[PET-OMat-S (machine-learned potential)] KReBr6 (space group R-3): bulk modulus = 7 GPa
[MACE-MPA-0 (machine-learned potential)] CsInBiH (space group P3m1): bulk modulus = 22 GPa
[PET-MAD-S 1.6 (machine-learned potential)] TiTaGaC (space group P-3m1): bulk modulus = 158 GPa
[EAM (force field)] Ta3MoCo2Cu2 (space group P4mm) (remark: doubtful: it relaxed to a cell whose proportions differ from the given one's by over 8%): bulk modulus = 137 GPa